Simulation summary

the gas-phase reaction Li(OEt) → LiH + MeCHO was studied in PBE0-D3(BJ) (remark: not checked against measurements), where its ΔrH(298 K) equals 212.8 kJ/mol and its reaction entropy change at 298 K, 1 bar equals 140 J/(mol K).

the gas-phase reaction SbI3 + H2O → SbI2(OH) + HI was studied in r2SCAN-D4//PBE0-D3(BJ) (remark: not checked against measurements), where its ΔrH(298 K) equals 62.9 kJ/mol.

the gas-phase reaction Zn(NiPr2)2 → ZnH(NiPr2) + iPrN=CMe2 was studied in PBE0-D3(BJ) (remark: not checked against measurements), where its ΔrH(298 K) equals 93.3 kJ/mol and its reaction entropy change at 298 K, 1 bar equals 202 J/(mol K).

Within ωB97M-V//PBE0-D3(BJ), the gas-phase reaction MoBr4 + SiH4 → MoHBr3 + SiH3Br (remark: not checked against measurements) is found to have a ΔrH(298 K) of 28.1 kJ/mol, a Gibbs free energy change of the reaction at 298 K and 1 bar of 18 kJ/mol, a Gibbs free energy change of the reaction at 500 K and 1 bar of 9 kJ/mol and a Gibbs free energy change of the reaction at 700 K and 1 bar of -1 kJ/mol.

the gas-phase reaction SiCl(CH3)3 + SiH3NHSiH3 → Si(CH3)3(N(SiH3)2) + HCl (second reactant: a molecular model of an imide bridge; surface modeled: silicon nitride) was studied in ωB97M-V//ωB97X-D3(BJ) (remark: not checked against measurements), where its reaction enthalpy ΔH<sub>r</sub> (298 K) equals 36.5 kJ/mol, its Gibbs free energy of the products relative to the reactants at 100 °C and 1 bar equals 49.7 kJ/mol, its Gibbs free energy of the products relative to the reactants at 200 °C and 1 bar equals 53.2 kJ/mol, its Gibbs free energy of the products relative to the reactants at 300 °C and 1 bar equals 56.5 kJ/mol and its Gibbs free energy of the products relative to the reactants at 400 °C and 1 bar equals 59.7 kJ/mol.

the gas-phase reaction ZnH(OEt) → Zn + EtOH was studied in r2SCAN-D4//PBE0-D3(BJ) (remark: not checked against measurements), where its ΔrH(298 K) equals 47.5 kJ/mol.

the gas-phase reaction WEt6 + H2O → WEt5(OH) + C2H6 was studied in PBE0-D3(BJ) (remark: not checked against measurements), where its ΔrH(298 K) equals -140.3 kJ/mol and its reaction entropy change at 298 K, 1 bar equals 8 J/(mol K).

Within CCSD(T)//PBE0-D3(BJ), the gas-phase reaction RuH2(PF3)4 + NH3 → RuH(NH2)(PF3)4 + H2 (remark: not checked against measurements; a species has a lower, rearranged form) is found to have a ΔrH(298 K) of 193.0 kJ/mol.

Within PBE0-D3(BJ), the gas-phase reaction SiH2Br2 + HF → SiH2FBr + HBr is found to have a ΔrH(298 K) of -36.0 kJ/mol and a reaction entropy change at 298 K, 1 bar of 7 J/(mol K).

the gas-phase reaction Ir(CH2CHCHCH2)Cp → Ir(CH2CHCHCH2) + Cp was studied in rev-vdW-DF2//PBE0-D3(BJ) (remark: not checked against measurements), where its heat of reaction, ΔH, at 298 K equals 495.8 kJ/mol.

the gas-phase reaction Si(OiPr)4 → SiH(OiPr)3 + Me2CO was studied in r2SCAN-D4//PBE0-D3(BJ) (remark: not checked against measurements), where its ΔrH(298 K) equals 174.3 kJ/mol.

the gas-phase reaction Se(NEtMe)2 → SeH(NEtMe) + MeN=CHMe was studied in PBE0-D3(BJ) (remark: not checked against measurements), where its ΔrH(298 K) equals 40.8 kJ/mol and its reaction entropy change at 298 K, 1 bar equals 182 J/(mol K).

the gas-phase reaction W(NMe2)6 + NH3 → W(NH2)(NMe2)5 + HNMe2 was studied in ωB97M-V//PBE0-D3(BJ) (remark: not checked against measurements), where its ΔrH(298 K) equals 16.6 kJ/mol, its Gibbs free energy change of the reaction at 298 K and 1 bar equals 0.0 kJ/mol, its Gibbs free energy change of the reaction at 500 K and 1 bar equals -10 kJ/mol and its Gibbs free energy change of the reaction at 700 K and 1 bar equals -20 kJ/mol.

the reaction of NbF<sub>5</sub> with SiH<sub>4</sub> to form Nb(SiH<sub>3</sub>)F<sub>4</sub> and HF in the gas phase was studied in PBE0-D3(BJ)//ωB97X-D3(BJ) (remark: not checked against measurements), where its reaction enthalpy ΔH<sub>r</sub> (298 K) equals 146.7 kJ/mol.

Within r2SCAN-D4//PBE0-D3(BJ), the gas-phase reaction Rh(cod)Cp → Rh(cod) + Cp (cod: 1,5-cyclooctadiene) (remark: not checked against measurements) is found to have a heat of reaction, ΔH, at 298 K of 382.6 kJ/mol.

the gas-phase reaction Al(OEt)3 + NH3 → Al(NH2)(OEt)2 + EtOH was studied in PBE0-D3(BJ) (remark: not checked against measurements), where its ΔrH(298 K) equals 42.1 kJ/mol and its reaction entropy change at 298 K, 1 bar equals 34 J/(mol K).

Within ωB97M-V//ωB97X-D3(BJ), the gas-phase ligand exchange SiF4 + BH3 → SiHF3 + BH2F (remark: not checked against measurements) is found to have a reaction enthalpy ΔH<sub>r</sub> (298 K) of -6.5 kJ/mol, a Gibbs free energy of the products relative to the reactants at 100 °C and 1 bar of -17.1 kJ/mol, a Gibbs free energy of the products relative to the reactants at 200 °C and 1 bar of -19.7 kJ/mol, a Gibbs free energy of the products relative to the reactants at 300 °C and 1 bar of -22.2 kJ/mol and a Gibbs free energy of the products relative to the reactants at 400 °C and 1 bar of -24.6 kJ/mol.

Within r2SCAN-D4//PBE0-D3(BJ), the gas-phase reaction Cu(iPr-amd) → Cu + iPr-amd (iPr-amd: N,N'-diisopropylacetamidinate) (remark: not checked against measurements) is found to have a heat of reaction, ΔH, at 298 K of 259.9 kJ/mol.

the gas-phase reaction CoF2 → CoF + F was studied in optB88-vdW//PBE0-D3(BJ), where its heat of reaction, ΔH, at 298 K equals 524.1 kJ/mol.

the gas-phase reaction WO(NMe2)4 → W(O)H(NMe2)3 + MeN=CH2 was studied in ωB97M(2)//PBE0-D3(BJ) (remark: not checked against measurements), where its ΔrH(298 K) equals 123.6 kJ/mol.

the gas-phase reaction InH2(NEt2) → InH + HNEt2 was studied in r2SCAN-D4//PBE0-D3(BJ) (remark: not checked against measurements), where its ΔrH(298 K) equals 29.4 kJ/mol.

the gas-phase reaction GaMe2(NiPr2) → GaHMe2 + iPrN=CMe2 was studied in ωB97M(2)//PBE0-D3(BJ) (remark: not checked against measurements), where its ΔrH(298 K) equals 117.1 kJ/mol.

the gas-phase reaction Cd(NMe2)2 → CdH(NMe2) + MeN=CH2 was studied in PBE0-D3(BJ) (remark: not checked against measurements), where its ΔrH(298 K) equals 68.9 kJ/mol and its reaction entropy change at 298 K, 1 bar equals 163 J/(mol K).

Within r2SCAN-D4//ωB97X-D3(BJ), the gas-phase protolysis Al(N(CH3)2)3 + CH3OH → Al(N(CH3)2)2(CH3O) + HN(CH3)2 is found to have a reaction enthalpy ΔH<sub>r</sub> (298 K) of -49.2 kJ/mol.

Within r2SCAN-D4//ωB97X-D3(BJ), the gas-phase reaction SiCl3(CH2CH2CH3) + Si(OCH3)(OSiH3)3 → Si(OSiH3)3(OSiCl2(CH2CH2CH3)) + CH3Cl (second reactant: a molecular model of a methoxy group; surface modeled: silica) (remark: not checked against measurements) is found to have a reaction enthalpy ΔH<sub>r</sub> (298 K) of -63.8 kJ/mol.

Within ωB97M-V//ωB97X-D3(BJ), the gas-phase reaction Al(CH3)3 + SiH(NH2)3 → AlH(CH3)2 + Si(CH3)(NH2)3 (second reactant: a molecular model of a hydride on nitride; surface modeled: silicon nitride) (remark: not checked against measurements; the pair has a much lower bound form, so the molecule may stay on the site instead) is found to have a reaction enthalpy ΔH<sub>r</sub> (298 K) of -5.0 kJ/mol, a Gibbs free energy of the products relative to the reactants at 100 °C and 1 bar of -5.7 kJ/mol, a Gibbs free energy of the products relative to the reactants at 200 °C and 1 bar of -6.3 kJ/mol, a Gibbs free energy of the products relative to the reactants at 300 °C and 1 bar of -7.0 kJ/mol and a Gibbs free energy of the products relative to the reactants at 400 °C and 1 bar of -7.8 kJ/mol.

the gas-phase reaction ReO3Me + NH3 → ReO3(NH2) + CH4 was studied in ωB97M-V//PBE0-D3(BJ) (remark: not checked against measurements), where its ΔrH(298 K) equals -35.9 kJ/mol, its Gibbs free energy change of the reaction at 298 K and 1 bar equals -37 kJ/mol, its Gibbs free energy change of the reaction at 500 K and 1 bar equals -38 kJ/mol and its Gibbs free energy change of the reaction at 700 K and 1 bar equals -38 kJ/mol.

Within PBE0-D3(BJ)//ωB97X-D3(BJ), the gas-phase ligand exchange MoOF4 + Al(CH3)3 → MoO(CH3)F3 + Al(CH3)2F (remark: not checked against measurements) is found to have a reaction enthalpy ΔH<sub>r</sub> (298 K) of -78.9 kJ/mol.

the gas-phase reaction Al(hfac)(CH3)2 → Al(hfac)(CH3) + CH3 (hfac: hexafluoroacetylacetonate) was studied in PBE0-D3(BJ) (remark: not checked against measurements), where its heat of reaction, ΔH, at 298 K equals 247.6 kJ/mol and its ΔS at 298 K and 1 bar equals 154 J/(mol K).

Within PBE0-D3(BJ)//ωB97X-D3(BJ), the gas-phase silylation SiHCl3 + SiH4 → SiH3SiCl3 + H2 (remark: not checked against measurements) is found to have a reaction enthalpy ΔH<sub>r</sub> (298 K) of 1.8 kJ/mol.

the gas-phase addition reaction of MoO<sub>2</sub>I<sub>2</sub> with H<sub>2</sub> giving Mo(OH)<sub>2</sub>I<sub>2</sub> was studied in CCSD(T)//ωB97X-D3(BJ) (remark: not checked against measurements), where its reaction enthalpy ΔH<sub>r</sub> (298 K) equals 38.8 kJ/mol.

Within ωB97M(2)//PBE0-D3(BJ), the gas-phase reaction Zr(NHtBu)(NMe2)3 → Zr(NH2)(NMe2)3 + Me2C=CH2 (remark: not checked against measurements) is found to have a ΔrH(298 K) of 73.9 kJ/mol.